Crystal, System, Method, Remark, Shortest edge of the pseudocubic cell [Å], Middle edge of the pseudocubic cell [Å], Longest edge of the pseudocubic cell [Å]
"Hf₀.₅Zr₀.₅O₂ with the monoclinic P21/c structure, Ca acceptors on 3.12% of the cation sublattice, O-site vacancies (1.56%) providing charge compensation", "clamped to the polar phase's (111) plane at +2% biaxial strain, in its own lowest orientation, one quasi-random Zr16Hf15CaO63 cell", DFT (PBEsol), not checked against measurements, 4.954, 5.118, 5.324
"HfO₂ with the monoclinic P21/c structure, Sr acceptors on 3.12% of the cation sublattice, O-site vacancies (1.56%) providing charge compensation", "stress-free, one quasi-random Hf31SrO63 cell", HSE06 hybrid DFT, not checked against measurements, 5.139, 5.190, 5.314
non-polar orthorhombic (Pbcn) HfO2 with uncompensated vacancies on 1.56% of the O sites, "stress-free, Hf32O63 cell", DFT-LDA, not checked against measurements, 4.896, 5.134, 5.615
"vacancy-compensated antipolar Pbca-Hf₀.₅Zr₀.₅O₂ (6.25 cation% Y, 3.12 cation% Ce, 1.56% of O sites vacant)", "stress-free, one quasi-random Zr15Hf14Y2CeO63 cell", r2SCAN meta-GGA, -, 5.061, 5.121, 5.265
"Si-doped monoclinic (P21/c) ZrO₂ with 6.25% of the cation sites substituted, the dopants filling adjacent cation planes in turn, normal to the polar phase's c axis", "stress-free, Zr30Si2O64 cell", HSE06 hybrid DFT, not checked against measurements, 5.131, 5.148, 5.371
"Y,Sc-codoped m-Hf₀.₅Zr₀.₅O₂ (P21/c), 6.25% Y and 6.25% Sc per cation site, compensating V_O on 3.12% of O sites", "stress-free, one quasi-random Hf14Zr14Y2Sc2O62 cell", DFT (PBEsol), not checked against measurements, 5.158, 5.183, 5.312
non-polar orthorhombic (Pbcn) HfO2 with Lu on 6.25% of the cation sites and Nb on 6.25% of the cation sites, "stress-free, one quasi-random Hf28Lu2Nb2O64 cell", r2SCAN+rVV10, not checked against measurements, 4.907, 5.205, 5.718
"ZrO₂ with the monoclinic P21/c structure, Mg acceptors on 6.25% of the cation sublattice, O-site vacancies (3.12%) providing charge compensation", "clamped to the polar phase's (001) plane at 0% biaxial strain, in its own lowest orientation, one quasi-random Zr30Mg2O62 cell", DFT (PBEsol), not checked against measurements, 5.056, 5.228, 5.295